First-principles data

Calculations on gaseous Sr(allyl)2 (name: bis(allyl)strontium) with binary-encounter-Bethe (BEB) theory on G0W0 levels//ωB97X-D3(BJ) (remark: not checked against measurements) yield an electron-impact total ionization cross section (TICS) at 8 eV of 0.440 Å², an electron-impact total ionization cross section (TICS) at 10 eV of 1.69 Å², an electron-impact total ionization cross section (TICS) at 12 eV of 3.01 Å², an electron-impact total ionization cross section (TICS) at 15 eV of 5.74 Å², an electron-impact total ionization cross section (TICS) at 20 eV of 10.4 Å² and an electron-impact total ionization cross section (TICS) at 30 eV of 16.6 Å². Calculations on gaseous MoCl3(PMe3)2 (name: trichlorobis(trimethylphosphine)molybdenum) with binary-encounter-Bethe (BEB) theory on G0W0 levels//ωB97X-D3(BJ) (remark: not checked against measurements) yield an electron-impact total ionization cross section (TICS) at 8 eV of 0.163 Å², an electron-impact total ionization cross section (TICS) at 10 eV of 0.998 Å², an electron-impact total ionization cross section (TICS) at 12 eV of 3.58 Å², an electron-impact total ionization cross section (TICS) at 15 eV of 9.31 Å², an electron-impact total ionization cross section (TICS) at 20 eV of 19.8 Å² and an electron-impact total ionization cross section (TICS) at 30 eV of 33.8 Å². With binary-encounter-Bethe (BEB) theory on G0W0 levels//ωB97X-D3(BJ), we obtain for gaseous Mo(CO)(NH3) (name: ammine(carbonyl)molybdenum) (remark: not checked against measurements) an electron-impact total ionization cross section (TICS) at 8 eV of 1.31 Å², an electron-impact total ionization cross section (TICS) at 10 eV of 2.97 Å², an electron-impact total ionization cross section (TICS) at 12 eV of 4.34 Å², an electron-impact total ionization cross section (TICS) at 15 eV of 6.24 Å², an electron-impact total ionization cross section (TICS) at 20 eV of 9.06 Å² and an electron-impact total ionization cross section (TICS) at 30 eV of 12.6 Å². With binary-encounter-Bethe (BEB) theory on Hartree-Fock orbitals with an ωB97M-V threshold, we obtain for gaseous HfMe (name: methylhafnium) (remark: not checked against measurements; its ionization threshold is unsure) an electron-impact total ionization cross section (TICS) at 8 eV of 0.967 Å², an electron-impact total ionization cross section (TICS) at 10 eV of 2.33 Å², an electron-impact total ionization cross section (TICS) at 12 eV of 3.52 Å² and an electron-impact total ionization cross section (TICS) at 15 eV of 5.03 Å².